DFT results

crystal	case	functional	remark	E_ads for reactive adsorption from the gas phase (negative if exothermic) [eV]
BCl3 adsorbed on bare GaN(10-10)	coverage 1.01 per nm², reacted: split into BCl2 (on N) and Cl (on Ga), 1 B-Cl bond opened	ωB97M-V//r²SCAN+rVV10	not checked against measurements; other products may be lower	-3.43
EtSH adsorbed on bare hexagonal La2O3(0001)	coverage 0.83 per nm², reacted: split into C2H5S (on La) and H (on O), 1 S-H bond opened	RPBE-D3//r²SCAN+rVV10	not checked against measurements; other products may be lower	-1.02
CF2 adsorbed on hydroxylated monoclinic HfO2(-111), with 2.3 terminal OH and 2.3 bridging OH per nm²	coverage 0.76 per nm², reacted: split into CHF (with H from the surface, on O) and F (on Hf), 1 C-F bond opened	rev-vdW-DF2//r²SCAN+rVV10	not checked against measurements; other products may be lower	-2.72
adsorbed Cl2 on the O-terminated TiN(111) surface, where O fully occupies the next N layer and every third O carries one H	coverage 1.08 per nm², reacted: split into 2 × Cl (on Ti), 1 Cl-Cl bond opened	rev-vdW-DF2	not checked against measurements; an idealized termination; other products may be lower	-3.43
AlHMe2 adsorbed on bare Ge(100), with buckled dimers (p(2×2))	coverage 0.78 per nm², reacted: split into AlC2H6 (on Ge) and H (on Ge), 1 Al-H bond opened	HSE06-D3//r²SCAN+rVV10	the same calculation in r2SCAN+rVV10 missed its lab check; counts from the monomer, though the vapour can be largely dimers; other products may be lower	-2.08
SiCl4 adsorption on fluorinated bixbyite In2O3(111), F coverage 10.1 nm⁻²	coverage 0.56 per nm², reacted: split into SiFCl2 (with F from the surface, on In and O) and 2 × Cl (on In), 2 Si-Cl bonds opened	HSE06-D3//r²SCAN+rVV10	not checked against measurements; one of several forms of this termination; other products may be lower	-2.16
Ir(111) with adsorbed PCl3 and no other surface species or termination layer	coverage 0.98 per nm², reacted: split into PCl (on Ir) and 2 × Cl (on Ir), 2 P-Cl bonds opened	r²SCAN+rVV10	this method missed its lab check; other products may be lower	-4.29
HF adsorbed on bare Si(111), with adatoms and rest atoms (2×2)	coverage 0.65 per nm², reacted: split into F (on Si) and H (on Si), 1 F-H bond opened	HSE06-D3//r²SCAN+rVV10	the same calculation in r2SCAN+rVV10 missed its lab check; other products may be lower	-2.61
SiH3 adsorbed on bare cubic TaN(100), distorted	coverage 0.65 per nm², reacted: split into SiH (on N and Ta) and 2 × H (on Ta), 2 Si-H bonds opened	r²SCAN+rVV10	this method missed its lab check; the thin slab distorts; the surface is metastable, as it has a lower form; other products may be lower	-3.53
CF2 adsorbed on hydroxylated rutile SnO2(110), with 4.7 terminal OH and 4.7 bridging OH per nm²	coverage 0.78 per nm², reacted: CHOF2 (with OH from the surface, on Sn)	ωB97M-V//r²SCAN+rVV10	not checked against measurements; depends on the slab's thickness; other products may be lower	-1.89
W(110) with adsorbed W(CO)6 and no other surface species or termination layer	coverage 0.88 per nm², reacted: split into WC5O5 (on W) and CO (on W), 1 W-C bond opened	rev-vdW-DF2	the same calculation in r2SCAN+rVV10 missed its lab check; other products may be lower	-5.13
Rh(111) with adsorbed H2 and no other surface species or termination layer	coverage 1.01 per nm², reacted: split into 2 × H (on Rh), 1 H-H bond opened	RPBE	the same calculation in r2SCAN+rVV10 missed its lab check; other products may be lower	-0.76
adsorbed XeF2 on β-Si3N4(0001) with surface densities of 6.0 nm⁻² NH2 and 6.0 nm⁻² NH	coverage 0.67 per nm², reacted: split into Xe (unbound), F (unbound) and F (on Si), 2 Xe-F bonds opened	r²SCAN+rVV10	not checked against measurements	-2.99
SF6 adsorbed on bare AlN(10-10)	coverage 1.08 per nm², reacted: split into SF3 (on N) and 3 × F (on Al), 3 S-F bonds opened	rev-vdW-DF2//r²SCAN+rVV10	not checked against measurements; other products may be lower	-5.19
hexafluorobutadiene adsorbed on amorphous SiO2 with 4.1 Si-CH3 per nm²	coverage 0.69 per nm², reacted: split into C5H3F5 (with CH3 from the surface, unbound) and F (on Si), 1 C-F bond opened and 1 C-C bond formed	ωB97M-V//r²SCAN+rVV10	not checked against measurements; one small patch, and a learned potential made the glass; other products may be lower	-3.26
adsorbed F2 on a fluorinated monoclinic ZrO2 (-111) surface carrying 18.0 F atoms per nm²	coverage 0.75 per nm², reacted: split into 2 × F (on Zr), 1 F-F bond opened	ωB97M-V//r²SCAN+rVV10	not checked against measurements; the surface is metastable, as it has a lower form; other products may be lower	-2.39